r2SCAN+rVV10 predicts that the band of the bend of OH bonded to Si (the highest in wavenumber of 3 such; one mode per cell) at the reacting site before the step O-H* + SiMe3(NMe2) → O-SiMe2(NMe2)* + CH4 on amorphous SiO$_{2}$ slab bearing 4.1 OH per square nanometer of surface (1.5 nm² cell) (remark: not checked against measurements; one small patch, and a learned potential made the glass) has an infrared intensity (per cell, field normal to the surface) of 29 km/mol.